First-principles data

With r2SCAN meta-GGA, we obtain for NiPdSi2 in P21/m, no. 11 a theoretical band gap of 0.0 eV.
With r²SCAN with independent particles and G0W0's gap, where absorption reaches 1 per μm, we obtain for β-MgMoO4 (gap: G0W0, wavelength: 589, thickness: 500) (remark: by direct transitions alone, 0.12 eV above the indirect gap) a photon energy at which absorption reaches 1 per μm of 6.88 eV.